Simulation summary

crystal, symmetry, method, volume per atom [Å³/atom]
Pt3MoSe2Te6, P3m1, r2SCAN+rVV10+SOC, 24.8